Calculated properties

Formula, Space group, measured, Theory, Result
SrCu16Be7SnSi7Te32, P-42m, -, HSEsol, theoretical density 5.70 g/cm3; energy above the lowest-energy combination of other phases 36 meV per atom
Ag24(AsO4)7(PO4), R3, -, DFT-HSE06, theoretical density 6.43 g/cm3
HfGe2, Fddd, -, DFT-r2SCAN, theoretical density 10.19 g/cm3; cohesion energy 5.14 eV/atom; electronic DOS g(E_F) 0.316 per eV per atom
Mg15ZnS16, Im-3m, -, DFT-r2SCAN, theoretical density 2.79 g/cm3; energy above the lowest-energy combination of other phases 22 meV per atom; cohesion energy 3.94 eV/atom
HfS2, Pnma, "HfS2 (hexagonal, P-3m1): density = 6.03 g/cm³ (theoretical density)", r²SCAN+rVV10, theoretical density 6.01 g/cm3; energy above the lowest-energy combination of other phases 13 meV per atom; cohesion energy 6.07 eV/atom
Pd7Bi8, P-3m1, -, r²SCAN+rVV10, theoretical density 11.52 g/cm3; energy above the lowest-energy combination of other phases 15 meV per atom; cohesion energy 3.71 eV/atom; electronic DOS g(E_F) 0.39 per eV per atom
Hg4Zn3BeSe8, P222_1, -, r²SCAN+rVV10, theoretical density 6.93 g/cm3; energy above the lowest-energy combination of other phases 24 meV per atom; cohesion energy 2.63 eV/atom
Li2ScHfN3, P2/m, -, DFT-r2SCAN, theoretical density 6.43 g/cm3; energy above the lowest-energy combination of other phases 3 meV per atom; cohesion energy 5.58 eV/atom
K2CdGeO4, I-42m, -, DFT-r2SCAN, theoretical density 3.98 g/cm3; energy above the lowest-energy combination of other phases 104 meV per atom; cohesion energy 3.89 eV/atom
Mg4NiO5, Fdd2, -, r²SCAN+U, theoretical density 4.13 g/cm3; energy above the lowest-energy combination of other phases 77 meV per atom
Rb2MgCl4, I4/mmm, -, r²SCAN+rVV10, theoretical density 2.84 g/cm3; energy above the lowest-energy combination of other phases -3 meV per atom; cohesion energy 3.56 eV/atom
CaLaAgHgO4, P2/m, -, DFT-r2SCAN, theoretical density 6.25 g/cm3; energy above the lowest-energy combination of other phases 18 meV per atom; cohesion energy 4.73 eV/atom
Mg12Zn2AlMoTe16, I-42m, -, r²SCAN+rVV10, theoretical density 4.13 g/cm3; energy above the lowest-energy combination of other phases 115 meV per atom; cohesion energy 3.12 eV/atom
YAl3C3, P6_3/mmc, -, DFT-r2SCAN, theoretical density 3.91 g/cm3; energy above the lowest-energy combination of other phases -79 meV per atom; cohesion energy 5.83 eV/atom
RhCu2Be3, P-3m1, -, DFT-r2SCAN, theoretical density 7.16 g/cm3; energy above the lowest-energy combination of other phases 44 meV per atom; cohesion energy 4.41 eV/atom; electronic DOS g(E_F) 0.35 per eV per atom
MgZr4O9, C2/m, -, DFT-r2SCAN, theoretical density 5.36 g/cm3; energy above the lowest-energy combination of other phases 64 meV per atom; cohesion energy 7.14 eV/atom
Li13GaNb14O28, P-3, -, DFT-r2SCAN, theoretical density 5.77 g/cm3; energy above the lowest-energy combination of other phases 59 meV per atom; cohesion energy 5.96 eV/atom
Nb4Al4Si4C11, P3m1, -, DFT-r2SCAN, theoretical density 4.74 g/cm3; energy above the lowest-energy combination of other phases 64 meV per atom; cohesion energy 6.53 eV/atom; electronic DOS g(E_F) 0.07 per eV per atom
NaY2Rh2O7, Cmc2_1, -, r²SCAN+rVV10, theoretical density 6.02 g/cm3; energy above the lowest-energy combination of other phases 99 meV per atom; cohesion energy 5.72 eV/atom
Zr4Ni4SnGe3, P-43m, -, r²SCAN+rVV10, theoretical density 7.54 g/cm3; energy above the lowest-energy combination of other phases 22 meV per atom; cohesion energy 5.74 eV/atom
CaMnGaO4, Pmc2_1, -, r²SCAN+U, theoretical density 5.14 g/cm3; energy above the lowest-energy combination of other phases 53 meV per atom
Zr5TiO12, Pc, -, r²SCAN+rVV10, theoretical density 5.59 g/cm3; cohesion energy 7.55 eV/atom
Ag16Cd7Mn2Sn7Te24S6I2, Cm, -, r²SCAN+rVV10, theoretical density 5.77 g/cm3; energy above the lowest-energy combination of other phases 85 meV per atom; cohesion energy 2.95 eV/atom
CaCu3O4, Pm-3n, -, r²SCAN+U, theoretical density 5.71 g/cm3; energy above the lowest-energy combination of other phases -10 meV per atom
HgCrO4, Cmcm, HgCrO4 (monoclinic): density = 6.06 g/cm³ (298 K), r²SCAN+U, theoretical density 5.84 g/cm3; energy above the lowest-energy combination of other phases -9 meV per atom
LuOs2B2, Fddd, -, DFT-r2SCAN, theoretical density 13.50 g/cm3; energy above the lowest-energy combination of other phases 45 meV per atom; cohesion energy 7.09 eV/atom; electronic DOS g(E_F) 0.28 per eV per atom
Ca5EuMn2N6, Pm, -, DFT-r2SCAN, theoretical density 4.02 g/cm3; energy above the lowest-energy combination of other phases 20 meV per atom; cohesion energy 4.44 eV/atom; electronic DOS g(E_F) 0.26 per eV per atom
NaPO3NH3, R-3, -, r²SCAN+rVV10, theoretical density 2.28 g/cm3; energy above the lowest-energy combination of other phases 59 meV per atom; cohesion energy 4.29 eV/atom
Fe2O3, Pbca, "Fe2O3 (trigonal, R-3c): density = 5240 kg/m³ (293 K)", r²SCAN+U, theoretical density 5.30 g/cm3; energy above the lowest-energy combination of other phases 32 meV per atom
Fe3Co, P4/mmm, -, DFT-r2SCAN, theoretical density 8.17 g/cm3; energy above the lowest-energy combination of other phases -1 meV per atom; electronic DOS g(E_F) 0.32 per eV per atom
Ta4WMo2As2, I4/mmm, -, r²SCAN+rVV10, theoretical density 13.73 g/cm3; energy above the lowest-energy combination of other phases 96 meV per atom; cohesion energy 6.91 eV/atom; electronic DOS g(E_F) 0.42 per eV per atom
Cs2PbHf2O6, P2_1/c, -, DFT-r2SCAN, theoretical density 7.36 g/cm3; energy above the lowest-energy combination of other phases 63 meV per atom; cohesion energy 5.76 eV/atom